Simulation summary

At the PET-MAD-S 1.6 (machine-learned potential) level, the (11$\bar{2}$0) facet of As$_2$Cd$_2$Ra in P$\bar{3}$m1, no. 164 (4.5 Å thick) shows a surface energy of 0.5 J/m2.
According to MACE-MPA-0 (machine-learned potential), In substituting for Si in SrPt3Si2 in P6/mmm (1 in 12) has a substitution energy of 0.2 eV.
According to r²SCAN, the (101) facet of NbRu$_3$Ti$_2$ in P4/mmm, no. 123 (8.7 Å thick) has a mean distance to the nearest neighbour of 2.550 Å, a distance between the film's outermost nuclei of 7.519 Å and a shortest distance between two atoms of 2.441 Å.
According to HSE, the (110) surface of SrCaAuN in Cmcm (10.8 Å film) has a computed band gap of 0.5 eV.
At the HSE level, PtSTe in P2$_1$/m, no. 11 shows a density of states within about 0.4 eV of the Fermi level of 0.237 states/eV per atom.
At the HSE level, a neutral H interstitial in Na3Ca3AlSb4 in P63mc (44-atom cell) shows a computed widest gap near the Fermi level of 0.986 eV and a computed gap between filled and empty levels of 0.000 eV.
At the r²SCAN level, In$_5$La$_3$ in Cmcm, no. 63 shows a density of states within about 0.4 eV of the Fermi level of 0.686 states/eV per atom.
At the rMGGAC level, the (110) facet of PPtRu in F$\bar{4}$3m, no. 216 (7.8 Å thick) shows a work function of 4.7 eV.
According to SG4, a Zn dopant on a Ga site (Zn$_\text{Ga}$) (site 3 of 3) in Cu$_6$Ga$_6$Y in C2/m, no. 12 (1 out of 12) has a density of states within about 0.4 eV of the Fermi level of 0.264 states/eV per atom.
According to vdW-DF-cx, Pd$_4$PtRuSc$_8$Zn$_2$ in C2/m, no. 12 has a density of states within about 0.4 eV of the Fermi level of 0.665 states/eV per atom.
According to r²SCAN, neutral Au on the In site (Au$_\text{In}$) (site 2 of 2) in AgAu$_{12}$In$_3$ in Amm2, no. 38 (32-atom simulation cell) has a density of states within about 0.4 eV of the Fermi level of 0.290 states/eV per atom.
At the LDA level, the (101) surface of Ru2Al3 in I4/mmm (12.0 Å film) (remark: doubtful: it includes the strain energy of another functional's geometry) shows a surface energy of 2.9 J/m2.
According to r2SCAN+D3(BJ), Lu substituting for Hf in HfSe3 in P21/m (1 in 8) has a substitution energy of 0.1 eV.
At the r2SCAN+SOC level, a neutral Au vacancy (next to 3 Au, 3 Ge and 8 Sc) in Sc4Au3Ge in R-3m (32-atom cell, from the pure elements) (remark: doubtful: it includes the strain energy of another functional's geometry) shows a defect formation energy of 1.6 eV.
At the HISS+SOC level, the (001) surface of BiGaO3 in P21/c (15.1 Å film) (remark: doubtful: it includes the strain energy of another functional's geometry) shows a surface energy of 0.4 J/m2.
According to HSE06+D3(BJ), a P dopant on a S site (P$_\text{S}$) (site 1 of 3) in PtS$_6$Ta$_2$ in C2/m, no. 12 (1 out of 18) (remark: doubtful: it includes the strain energy of another functional's geometry) has a substitution energy of 2.0 eV.
At the r2SCAN+rVV10 level, neutral Ni on the Mo site (Ni$_\text{Mo}$) in MoNi$_7$ in Fm$\bar{3}$m, no. 225 (Ni-rich limit, 32-atom supercell) shows a defect formation energy of -0.1 eV.
According to GGA-PBEsol, In substituting for Zr in K2SnZrSe4 in P2/m (1 in 4) (remark: doubtful) has a substitution energy of 2.7 eV.
According to PBEsol+SOC, GaMnNi$_2$ in I4/mmm, no. 139 has a net moment of 1.0 μB/atom. When GaMnNi2 (Fm-3m) is measured, the saturation moment per atom is 1.04 μB.
According to r2SCAN+SOC, a neutral S vacancy (V$_\text{S}$) (site 2 of 4) in InNb$_6$S$_8$ in P3, no. 143 (30-atom supercell, referenced to the pure elements) (remark: doubtful: it includes the strain energy of another functional's geometry) has a defect formation energy of 3.5 eV.
According to PET-OMAD-S (machine-learned potential), the (110) facet of Ga$_4$Rh$_5$Ti in P4/mmm, no. 123 (4.2 Å thick) has a surface energy of 1.6 J/m2.
At the MS-PBEl level, Ta substituting for Ca in CaRh3Sn2 in P6mm (1 in 6) (remark: doubtful: it includes the strain energy of another functional's geometry) shows a substitution energy of 1.9 eV.
According to r²SCAN, AgPd$_6$Sb in P4/mmm, no. 123 has a density of states within about 0.4 eV of the Fermi level of 0.729 states/eV per atom.
According to GGA-PBEsol, the (10$\bar{1}$1) facet of AlFe$_3$Ga in R$\bar{3}$m, no. 166 (8.3 Å thick) has a work function of 4.4 eV.